Calculated properties

CdSiF6 (R-3), keeping the HgSiF6 lattice
functional: HSE06
computed direct gap Eg,dir: 7.534 eV

Ca4ZnO5 (I4), +5.4% shear strain between [001] and [110]
functional: HSE06
computed direct gap Eg,dir: 4.788 eV
ΔE vs. the undeformed cell: 9.030 meV atom⁻¹
shear stress component: 4.102 GPa